PBE predicts that NbN (niobium mononitride) (space group P63mc) (remark: doubtful: it includes the strain energy of another functional's geometry) has an enthalpy of formation of -0.76 eV atom⁻¹. In experiments on NbN (phase not stated), the formation enthalpy is -236.4 kJ/mol (298.15 K).